According to DFT (r2SCAN), CrRh2 intermetallic (Cm, No. 8) has a near-Fermi-level density of states (DOS, window half-width ≈ 0.2 eV) of 1.049 states/eV per atom.
According to SCAN+rVV10, C4HfNbTaW (Cm, No. 8) (-1.5% uniaxial strain along [001]) has a near-Fermi-level density of states (DOS, window half-width ≈ 0.2 eV) of 0.295 states/eV per atom.
According to revTPSS, CCoMnSi2Y2 (Cm, No. 8) has a near-Fermi-level density of states (DOS, window half-width ≈ 0.2 eV) of 0.472 states/eV per atom.
According to DFT (PBEsol), ZnY2Pd3 (P4/mmm) (remark: doubtful: the k-mesh, or the interpolation on it, may be too coarse) has a near-Fermi-level density of states (DOS, window half-width ≈ 0.2 eV) of 0.493 states/eV per atom.
At the vdW-DF3-opt2 level, RuCuZn2 intermetallic (Fm-3m, No. 225) shows a near-Fermi-level density of states (DOS, window half-width ≈ 0.2 eV) of 0.302 states/eV per atom and a Fermi-surface average of vF of 6.198 10⁵ m/s.
At the DFT (r2SCAN) level, Sc4CoCu3 intermetallic (P4/mmm, No. 123) (-1.2% biaxial strain in the (001) plane) shows a near-Fermi-level density of states (DOS, window half-width ≈ 0.2 eV) of 0.643 states/eV per atom, a degree of spin polarisation around EF of 5.55 %, an orbital magnetic moment of the most magnetic element of 0.032 Bohr magnetons and a direction-averaged in-plane stress σip (positive for tension) of -1.649 GPa.
According to r2SCAN+rVV10, C2SeSnTi4 (P-6m2, No. 187) has a near-Fermi-level density of states (DOS, window half-width ≈ 0.2 eV) of 0.431 states/eV per atom.
At the rev-vdW-DF2 level, HfSnS2Te2 (P-3m1) (+2% biaxial strain in the (0001) plane) shows a near-Fermi-level density of states (DOS, window half-width ≈ 0.2 eV) of 0.196 states/eV per atom and a direction-averaged in-plane stress σip (positive for tension) of 2.089 GPa.
According to DFT (r2SCAN), YbMn2Ge2 (ytterbium manganese germanide) (I4/mmm, No. 139) (-0.8% biaxial strain in the (001) plane) (remark: not the ground state; doubtful: two programs disagree under PBEsol) has a near-Fermi-level density of states (DOS, window half-width ≈ 0.2 eV) of 0.412 states/eV per atom.
According to rMS-RPBEl, EuCu2Si2 (europium copper silicide) (I4/mmm, No. 139) (at 4 GPa) has a near-Fermi-level density of states (DOS, window half-width ≈ 0.2 eV) of 1.185 states/eV per atom, a degree of spin polarisation around EF of 75.04 % and a largest atomic spin magnetic moment of 6.417 Bohr magnetons.
At the DFT (LDA) level, Sb2Te3 (R-3m, No. 166) (+1.5% biaxial strain in the (10-10) plane) shows a near-Fermi-level density of states (DOS, window half-width ≈ 0.2 eV) of 0.276 states/eV per atom.
At the DFT (r2SCAN) level, Mg4Pt2PdZn intermetallic (R-3m, No. 166) shows a near-Fermi-level density of states (DOS, window half-width ≈ 0.2 eV) of 0.323 states/eV per atom, a G_Hill of 33.92 GPa, a Hill-averaged Young's modulus of 91.91 GPa, an elastic stiffness constant C11 of 180.8 GPa, an elastic stiffness constant C12 of 78.69 GPa and an elastic stiffness constant C13 of 56.48 GPa.
According to DFT (LDA), CaCuOS (P63mc) has a near-Fermi-level density of states (DOS, window half-width ≈ 0.2 eV) of 0.730 states/eV per atom.
At the DFT (PBEsol) level, SmFe2C2 (samarium iron carbide) (I4/mmm, No. 139) (+3% biaxial strain in the (100) plane, other dimensions held) shows a near-Fermi-level density of states (DOS, window half-width ≈ 0.2 eV) of 1.986 states/eV per atom, a degree of spin polarisation around EF of 71.26 %, a largest atomic spin magnetic moment of 5.575 Bohr magnetons, a strain energy of 20.92 meV per atom and a direction-averaged in-plane stress σip (positive for tension) of 8.932 GPa.
According to revTPSS, PdPt2Sb2 (palladium platinum antimonide) (R-3m, No. 166) has a near-Fermi-level density of states (DOS, window half-width ≈ 0.2 eV) of 0.366 states/eV per atom.
According to mBEEF, FeB (iron boride) (P-6m2, No. 187) (+0.75% uniaxial strain along [1-100]) has a near-Fermi-level density of states (DOS, window half-width ≈ 0.2 eV) of 0.400 states/eV per atom, a Fermi-surface average of vF of 3.938 10⁵ m/s, a strain energy of 0.530 meV per atom and a uniaxial stress (tension positive) of 3.008 GPa.
At the mTASK level, MnPtCu2 intermetallic (P4/mmm, No. 123) (at 5 GPa) shows a near-Fermi-level density of states (DOS, window half-width ≈ 0.2 eV) of 0.179 states/eV per atom, a Fermi-surface average of vF of 8.702 10⁵ m/s, a degree of spin polarisation around EF of -5.80 % and a largest atomic spin magnetic moment of 4.298 Bohr magnetons.
At the DFT (PBEsol) level, Fe3Se4 (C2/m) (-3% uniaxial strain along [100]) shows a near-Fermi-level density of states (DOS, window half-width ≈ 0.2 eV) of 0.833 states/eV per atom, a largest atomic spin magnetic moment of 0.000 Bohr magnetons, a strain energy of 0.537 meV per atom and a uniaxial stress (tension positive) of -1.132 GPa. Experiment gives unstrained Fe3Se4 (monoclinic, pseudo NiAs type, C2/m) an ordered moment of 2.89 μB (powder, for Fe, 4.2 K, Fe(1) site, 2(c), neutron diffraction).
At the rev-vdW-DF2 level, Ta4IrCu3 intermetallic (Pmmm, No. 47) (+2.25% uniaxial strain along [010]) shows a near-Fermi-level density of states (DOS, window half-width ≈ 0.2 eV) of 0.744 states/eV per atom.
At the DFT (r2SCAN) level, W4Ru2CoCu intermetallic (Amm2, No. 38) (+2% uniaxial strain along [001], other dimensions held) shows a near-Fermi-level density of states (DOS, window half-width ≈ 0.2 eV) of 0.656 states/eV per atom and a uniaxial stress (tension positive) of 8.255 GPa.
At the DFT (LDA) level, Ca2Ir2Pb intermetallic (Immm, No. 71) (on the lattice of Ca2Ir2Al) shows a near-Fermi-level density of states (DOS, window half-width ≈ 0.2 eV) of 0.436 states/eV per atom.
At the r2SCAN+rVV10 level, YbPt intermetallic (Pm-3m, No. 221) (+2.4% biaxial strain in the (111) plane) shows a near-Fermi-level density of states (DOS, window half-width ≈ 0.2 eV) of 0.234 states/eV per atom, a Fermi-surface average of vF of 3.124 10⁵ m/s, a strain energy of 11.98 meV per atom and a direction-averaged in-plane stress σip (positive for tension) of 3.956 GPa.
At the OFR2 level, ordered Hf0.5Ti1.5MoGe2 (Amm2, No. 38) (on the lattice of HfZr3Mo2Ge4) shows a near-Fermi-level density of states (DOS, window half-width ≈ 0.2 eV) of 0.451 states/eV per atom.
At the DFT (PBEsol) level, Ta5RuGe2 (tantalum ruthenium germanide) (P-4m2, No. 115) (on the lattice of V5RuGe2) shows a near-Fermi-level density of states (DOS, window half-width ≈ 0.2 eV) of 0.313 states/eV per atom.
At the SOGGA level, Fe8Pt intermetallic (I4/mmm, No. 139) (spins ferromagnetic) shows a near-Fermi-level density of states (DOS, window half-width ≈ 0.2 eV) of 0.675 states/eV per atom, a degree of spin polarisation around EF of -15.43 % and a largest atomic spin magnetic moment of 2.633 Bohr magnetons.
According to MS-B86bl, Li2WF6 (P312) (remark: doubtful: it relaxed to a cell whose proportions differ from the given one's by over 8%) has a near-Fermi-level density of states (DOS, window half-width ≈ 0.2 eV) of 1.765 states/eV per atom.
At the rev-vdW-DF2 level, PdCd intermetallic (Pm-3m, No. 221) (on the lattice of PdIn) shows a near-Fermi-level density of states (DOS, window half-width ≈ 0.2 eV) of 0.420 states/eV per atom.
According to LDA+SOC, Sc3Au2In (P4/mmm) has a near-Fermi-level density of states (DOS, window half-width ≈ 0.2 eV) of 0.827 states/eV per atom.
According to WC, Cu3NiSe2S2 (Cmm2) has a near-Fermi-level density of states (DOS, window half-width ≈ 0.2 eV) of 0.771 states/eV per atom.
At the DFT (r2SCAN) level, PdRuSi2 (palladium ruthenium silicide) (P4mm, No. 99) (on the lattice of NiPdSi2) shows a near-Fermi-level density of states (DOS, window half-width ≈ 0.2 eV) of 0.568 states/eV per atom and a Fermi-surface average of vF of 2.663 10⁵ m/s.
At the DFT (PBEsol) level, marcasite-type N2Ru shows a near-Fermi-level density of states (DOS, window half-width ≈ 0.2 eV) of 0.409 states/eV per atom.
At the N12 level, Zr2IrRu3 (R-3m) shows a near-Fermi-level density of states (DOS, window half-width ≈ 0.2 eV) of 1.142 states/eV per atom.